formula & case & method & remark & energy relative to the preferred form with site symmetry 2 [eV] & mean nearest-neighbor distance of Zr [Å] & shortest nearest-neighbor distance of Zr [Å] & longest nearest-neighbor distance of Zr [Å] & displacement of Zr from the lattice site [Å] \\
\hline
Zn2SnO4 (P4122) with Zr on 3.12% of the Zn sites (7.7×10²⁰ cm⁻³) & periodic array of neutral dopants, site beside 6 O, at the undoped r2SCAN lattice, a competing form, moved to the site beside 4 O, site symmetry 2 & DFT (r2SCAN) & not checked against measurements & 0.26 & 1.977 & 1.963 & 1.990 & 0.00 \\